{"formula": "tausonite (SrTiO3)", "case": "under an applied pressure of 6 GPa", "xc": "DFT-LDA", "remark": "doubtful", "mh* (harmonic average over directions) [m_e]": 1.266}